r2SCAN with HSE06's shift run on amorphous Sn48In26Ga15Zn11 oxide (remark: a learned potential made the glass) finished: refractive index at 633 nm = 2.050
r2SCAN with HSE06's shift run on (In2O3)0.852(SnO2)0.148 glass (remark: a learned potential made the glass) finished: refractive index at 633 nm = 2.160
r2SCAN with HSE06's shift run on Si34B7N9H50 glass (at.%, 1.886 g/cc) (remark: a learned potential made the glass; this method failed a lab check: refractive index) finished: refractive index at 633 nm = 2.584
r2SCAN with HSE06's shift run on amorphous Zn66Si18Ga16 oxide (remark: a learned potential made the glass) finished: refractive index at 633 nm = 1.855
r2SCAN with HSE06's shift run on Si72N28 glass (at.%, 2.583 g/cc) (remark: a learned potential made the glass; this method failed a lab check: refractive index) finished: refractive index at 633 nm = 3.314
r2SCAN with HSE06's shift run on (ZnO)0.582(Ga2O3)0.227(In2O3)0.191 glass (remark: a learned potential made the glass) finished: refractive index at 633 nm = 2.018
r2SCAN with HSE06's shift run on (ZnO)0.62(SnO2)0.38 glass (remark: a learned potential made the glass) finished: refractive index at 633 nm = 2.082
r2SCAN with HSE06's shift run on 28.2In2O3·38.5HfO2·33.3ZnO glass (remark: a learned potential made the glass) finished: refractive index at 633 nm = 2.084
r2SCAN with HSE06's shift run on Si71C29 glass (at.%, 2.184 g/cc) (remark: a learned potential made the glass; this method failed a lab check: refractive index) finished: refractive index at 633 nm = 3.384
r2SCAN with HSE06's shift run on (ZnO)0.578(In2O3)0.156(SnO2)0.266 glass (remark: a learned potential made the glass) finished: refractive index at 633 nm = 2.131
r2SCAN with HSE06's shift run on 56.2ZnO·31.5HfO2·12.4Ga2O3 glass (remark: a learned potential made the glass) finished: refractive index at 633 nm = 1.995
r2SCAN with HSE06's shift run on amorphous Ga35Sn35In30 oxide (remark: a learned potential made the glass) finished: refractive index at 633 nm = 2.031
r2SCAN with HSE06's shift run on (ZnO)0.78(SnO2)0.22 glass (remark: a learned potential made the glass) finished: refractive index at 633 nm = 2.091
r2SCAN with HSE06's shift run on amorphous In38Sn33Mg15Zn14 oxide (remark: a learned potential made the glass) finished: refractive index at 633 nm = 2.053
r2SCAN with HSE06's shift run on 25.4In2O3·46.2ZnO·17.7Al2O3·10.8Ga2O3 glass (remark: a learned potential made the glass) finished: refractive index at 633 nm = 1.934
r2SCAN with HSE06's shift run on (ZnO)0.701(Ga2O3)0.149(In2O3)0.149 glass (remark: a learned potential made the glass) finished: refractive index at 633 nm = 2.035
r2SCAN with HSE06's shift run on (In2O3)0.359(SnO2)0.592(Ga2O3)0.049 glass (remark: a learned potential made the glass) finished: refractive index at 633 nm = 2.081
r2SCAN with HSE06's shift run on Si46B5N49 glass (at.%, 2.811 g/cc) (remark: a learned potential made the glass; this method failed a lab check: refractive index) finished: refractive index at 633 nm = 2.480
r2SCAN with HSE06's shift run on 67.5SnO2·19.9Al2O3·12.6Ga2O3 glass (remark: a learned potential made the glass) finished: refractive index at 633 nm = 1.944
r2SCAN with HSE06's shift run on amorphous Zn65Sn24Al11 oxide (remark: a learned potential made the glass) finished: refractive index at 633 nm = 2.003
r2SCAN with HSE06's shift run on amorphous Zn57Sn25Ge11In7 oxide (remark: a learned potential made the glass) finished: refractive index at 633 nm = 2.039
r2SCAN with HSE06's shift run on 47.9SnO2·22.7In2O3·29.4GeO2 glass (remark: a learned potential made the glass) finished: refractive index at 633 nm = 2.002
r2SCAN with HSE06's shift run on Si60H40 glass (at.%, 2.001 g/cc) (remark: a learned potential made the glass; this method failed a lab check: refractive index) finished: refractive index at 633 nm = 3.222
r2SCAN with HSE06's shift run on amorphous Si60La21B19 oxide (remark: a learned potential made the glass) finished: refractive index at 633 nm = 1.605